First-principles data

Crystal  Symmetry  Case  Functional  Result
hexagonal SiSn  P6_3mc, #186  (0001) plane strained biaxially by +1%  r2SCAN  energy relative to the unstrained structure 2.526 meV per atom; ⟨σ∥⟩ (tension positive) 1.461 GPa
L10 NiFe  -  under uniaxial strain of +3% in the [100] direction  MACE-MPA-0 (machine-learned potential)  energy relative to the unstrained structure 7.172 meV per atom; uniaxial normal stress (compression negative) 6.329 GPa
TiGeO4  I-4m2  -3% biaxial strain in the (001) plane  rigid-ion Morse (force field)  energy relative to the unstrained structure 21.48 meV per atom; ⟨σ∥⟩ (tension positive) -10.54 GPa
rhombohedral Cd3HgS2Se2  R3m, #160  sheared by +3.38% between the [0001] and [11-20] axes  PET-OMat-S (machine-learned potential)  energy relative to the unstrained structure 1.321 meV per atom; τ_shear 0.456 GPa
K2NiF4-type Ca2SiO4  -  (100) plane strained biaxially by +2%  SOGGA  energy relative to the unstrained structure 7.937 meV per atom; ⟨σ∥⟩ (tension positive) 6.176 GPa
hexagonal YFI2  P6_3/mmc, #194  (11-20) plane strained biaxially by +1.5%  r²SCAN+D3(BJ)-ATM  energy relative to the unstrained structure 1.889 meV per atom; ⟨σ∥⟩ (tension positive) 0.679 GPa
TiTa4  R-3m  -1.2% biaxial strain in the (0001) plane  EAM (force field)  energy relative to the unstrained structure 4.939 meV per atom; ⟨σ∥⟩ (tension positive) -3.723 GPa
trigonal Ca2Au2AsP  P3m1, #156  sheared by +1.8% between the [0001] and [11-20] axes  PBEsol  energy relative to the unstrained structure 0.596 meV per atom; τ_shear 0.505 GPa
orthorhombic GaAlB2N4  Amm2, #38  +1.6% equibiaxial strain in (001), other strain components zero  PBEsol  energy relative to the unstrained structure 7.297 meV per atom; ⟨σ∥⟩ (tension positive) 8.934 GPa
trigonal Hf2PtS5Se  P3m1, #156  +2% strain along [1-100], no Poisson relaxation  rVV10  energy relative to the unstrained structure 3.958 meV per atom; uniaxial normal stress (compression negative) 2.829 GPa
AgZnVO4  I-4  +0.8% biaxial strain in the (100) plane  SevenNet-0 (machine-learned potential)  energy relative to the unstrained structure 0.359 meV per atom; ⟨σ∥⟩ (tension positive) 0.453 GPa
tetragonal Co4Ga3Ge  P4/mmm, #123  under uniaxial strain of +1% in the [110] direction  PET-OMat-S (machine-learned potential)  energy relative to the unstrained structure 0.428 meV per atom; uniaxial normal stress (compression negative) 1.192 GPa
monoclinic AgAuCl4  C2/c, #15  (001) plane strained biaxially by -1%  PET-OMAD-S+D3(BJ) (machine-learned potential)  energy relative to the unstrained structure 0.311 meV per atom; ⟨σ∥⟩ (tension positive) -0.233 GPa
GeSi5N8  F-43m  -1.6% uniaxial strain along [111]  r²SCAN+D3(BJ)-ATM  energy relative to the unstrained structure 5.156 meV per atom; uniaxial normal stress (compression negative) -12.30 GPa
orthorhombic Al6P5As  C222, #21  under uniaxial strain of +1.6% in the [010] direction  BEEF-vdW  energy relative to the unstrained structure 1.472 meV per atom; uniaxial normal stress (compression negative) 1.420 GPa
monoclinic Al3GaO6  Pc, #7  under uniaxial strain of +2% in the [010] direction  PBEsol  energy relative to the unstrained structure 3.899 meV per atom; uniaxial normal stress (compression negative) 7.113 GPa